DFT results

Pnma CaTiO3(010) on I41/amd In2S3(001) | r2SCAN+rVV10 with HSE06 band edges | valence offset (film less substrate) -1.03 eV | conduction offset (film less substrate) 0.963 eV
I4/mmm TaNi2 (001)/I-42d CuInS2 (110) | r2SCAN+rVV10 | shortest distance across 2.20 Å | interface dipole 0.672 eV
I4/mmm Ba2HfS4(001) on R-3 NiTiO3(10-11) | r2SCAN+rVV10 with HSE06 band edges | valence offset (film less substrate) 0.828 eV | conduction offset (film less substrate) -1.71 eV
P-3m1 Pr2O2Se (01-11)/I-42d AgAlSe2 (110) | r2SCAN+rVV10 | work of separation 0.770 J/m² | shortest distance across 1.74 Å | interface dipole -1.02 eV
I-42d CuGaSe2 (101)/Fm-3m PbF2 (110) | r2SCAN+rVV10 | work of separation 0.531 J/m² | shortest distance across 1.84 Å | interface dipole 1.52 eV
C2/m TaSb2 (001)/Fm-3m Rb2O (100), lattice match 2 | r2SCAN+rVV10 (remark: this method failed a lab check: work of separation) | work of separation 0.905 J/m²
TiGe2/Ge (100) Schottky contact | r2SCAN with HSE06 band edges | electron barrier 0.609 eV | hole barrier 0.0434 eV
Fm-3m Ir (100) on top of Fd-3m La2Sn2O7 (100) | r2SCAN+rVV10 with HSE06 band edges (remark: this method failed a lab check: a barrier's change between two metals on one substrate) | electron barrier 0.653 eV | hole barrier 3.79 eV